Calculated properties

Mn₂Co₃Au₃ in Pmmm, #47, cell parameters taken from Mn₂Pd₃Au₃ by MACE-MPA-0 (machine-learned potential) -> bulk modulus B_0 74 GPa